Q: What does HSEsol give for Vac_Ir⁰ in Hf3Ir2Au3 (space group P-62m) (24 atoms/cell)?
A: The mean density of states in a window of roughly ±0.4 eV centred on EF is 0.421 states/eV per atom.

Task: estimate the BEEF-vdW result for V4AgGaC2 (space group P-6m2).
Answer: mean density of states in a window of roughly ±0.4 eV centred on EF 0.638 states/eV per atom

Q: What does r²SCAN-L give for a neutral Nb vacancy (14-fold site) in Nb8Pd (space group I4/mmm) (27-atom cell)?
A: The mean density of states in a window of roughly ±0.4 eV centred on EF is 0.989 states/eV per atom.

Q: What does r2SCAN meta-GGA give for Ca6NiSb2 (space group P-62m)?
A: The mean density of states in a window of roughly ±0.4 eV centred on EF is 0.553 states/eV per atom.

Task: estimate the r²SCAN+SOC result for Pd_Au⁰ in Pd5Au2Cu (space group I4/mmm) (32 atoms/cell).
Answer: mean density of states in a window of roughly ±0.4 eV centred on EF 1.047 states/eV per atom

Q: What does BEEF-vdW give for In_Zn⁰ in Rh2ZnIn5 (space group P42/m) (32 atoms/cell)?
A: The mean density of states in a window of roughly ±0.4 eV centred on EF is 0.335 states/eV per atom.

Q: What does DFT (PBEsol) give for AcCoOsO6 (space group P312)?
A: The mean density of states in a window of roughly ±0.4 eV centred on EF is 0.478 states/eV per atom, the spin polarization P close to the Fermi level is 35.88 % and the largest atomic spin magnetic moment is 0.927 μB.

Q: What does r²SCAN+SOC give for Zn_Mg (next to 7 Ag, 4 Mg and 3 Pd) in Mg4Pd2Ag3 (space group P-3m1) (on 1 of 16 sublattice sites)?
A: The mean density of states in a window of roughly ±0.4 eV centred on EF is 0.331 states/eV per atom.

Task: estimate the DFT (PBEsol) result for Ag_Zn (next to 1 W, 5 Zn and 8 Zr) in Zr4WZn3 (space group P4/mmm) (on 1 of 12 sublattice sites).
Answer: mean density of states in a window of roughly ±0.4 eV centred on EF 0.730 states/eV per atom

Task: estimate the HSE06 hybrid DFT result for Hf4AuSnN2 (space group P-6m2).
Answer: mean density of states in a window of roughly ±0.4 eV centred on EF 0.282 states/eV per atom

Task: estimate the rev-vdW-DF2 result for Se_i⁰ in SbSe (space group C2/m) (36 atoms/cell).
Answer: mean density of states in a window of roughly ±0.4 eV centred on EF 0.215 states/eV per atom

Task: estimate the r2SCAN meta-GGA result for Ni2TlSe2 (space group I4/mmm).
Answer: mean density of states in a window of roughly ±0.4 eV centred on EF 0.939 states/eV per atom

Q: What does DFT (PBEsol) give for VRh5 (space group Amm2)?
A: The mean density of states in a window of roughly ±0.4 eV centred on EF is 1.115 states/eV per atom.

Q: What does r2SCAN meta-GGA give for Sn_Ti (14-fold site) in Ti6In2N (space group P4/mmm) (16.7% Sn doping)?
A: The mean density of states in a window of roughly ±0.4 eV centred on EF is 0.987 states/eV per atom.

Q: What does SOGGA give for Fe_Ti in TiRh3 (space group Pm-3m) (on 1 of 8 sublattice sites)?
A: The mean density of states in a window of roughly ±0.4 eV centred on EF is 0.929 states/eV per atom, the spin polarization P close to the Fermi level is 4.66 %, the total magnetic moment per cell is 2.59 μB and the largest atomic spin magnetic moment is 2.892 μB.

Q: What does GAM give for Y4Ga2O (space group P21/m)?
A: The mean density of states in a window of roughly ±0.4 eV centred on EF is 0.696 states/eV per atom.